First-principles data

| Formula | Symmetry | System | Method | Remark | Formation enthalpy [eV] |
|---|---|---|---|---|---|
| Hf2ZrS4Te2 | P3m1 | neutral Zr vacancy, 36-atom cell, from the pure elements | PET-OMAD-S (machine-learned potential) | doubtful: it includes the strain energy of another functional's geometry | 4.8 |
| LuPd₂Si₂ | I4/mmm | neutral palladium vacancy defect (Vac_Pd), pure-element reservoirs, 25-atom supercell | r2SCAN+SOC | - | 1.9 |
| Pt₅Se₈Te₂ | P3̄m1 | neutral selenium-on-platinum antisite defect (Se_Pt) (site 2 of 3), pure-element reservoirs, 45-atom supercell | HSE06+D3(BJ) | doubtful: it includes the strain energy of another functional's geometry | 1.9 |
| La5Y3S8 | R-3m | neutral Y-on-La antisite (site 1 of 3), 32-atom cell, from the pure elements | r2SCAN+D3(BJ)-ATM+SOC | doubtful: it includes the strain energy of another functional's geometry | 0.2 |
| HfPt2O6 | P-31m | neutral O vacancy, 27-atom cell, from the pure elements | hybrid DFT (HSE06) | doubtful: it includes the strain energy of another functional's geometry | 2.7 |
| HfRh₆Ga | P4/mmm | neutral rhodium vacancy defect (Vac_Rh) (site 1 of 2), pure-element reservoirs, 32-atom supercell | r2SCAN+D3(BJ)-ATM | - | 2.1 |
| Pt5Zn6 | Immm | neutral O interstitial, 33-atom cell, Zn-rich | DFT (r2SCAN) | - | -0.4 |
| FeWO4Cl | P4/nmm | neutral W vacancy, 28-atom cell, from the pure elements | optB88-vdW | not the ground state; doubtful: it includes the strain energy of another functional's geometry | 11.3 |
| Ta₂VC₂Si | I4mm | neutral tantalum vacancy defect (Va_Ta) (5-fold site), pure-element reservoirs, 30-atom supercell | r2SCAN+SOC | - | 4.6 |
| CuGaSiSe₄ | I4̄ | neutral copper vacancy defect (Vac_Cu), pure-element reservoirs, 35-atom supercell | SevenNet-0 (machine-learned potential) | - | 0.3 |
| Ga3PAsSb | P3m1 | neutral As vacancy (site 1 of 2), 36-atom cell, from the pure elements | DFT (r2SCAN) | - | 3.7 |
| In₅GaAs₆ | P3m1 | neutral indium vacancy defect (Vac_In) (site 1 of 5), pure-element reservoirs, 36-atom supercell | vdW-DF2 | doubtful: it includes the strain energy of another functional's geometry | 1.3 |
| Ti10PtSb5 | I422 | neutral Ti-on-Sb antisite (next to 2 Pt and 8 Ti), 32-atom cell, from the pure elements | rev-vdW-DF2 | doubtful: it includes the strain energy of another functional's geometry | 0.5 |
| BeCdSSe | P3m1 | neutral sulfur interstitial (Sᵢ), pure-element reservoirs, 36-atom supercell | hybrid DFT (HSE06) | doubtful: it includes the strain energy of another functional's geometry | 0.0 |
| Y3ScIn4 | P4/mmm | neutral Y vacancy (14-fold site), 32-atom cell, from the pure elements | hybrid DFT (HSE06) | doubtful: it includes the strain energy of another functional's geometry | 1.4 |
| InGa₅P₃As₃ | Pmm2 | neutral gallium vacancy defect (Vac_Ga) (next to 3 As and 1 P), pure-element reservoirs, 24-atom supercell | DFT (LDA) | doubtful: it includes the strain energy of another functional's geometry | 3.6 |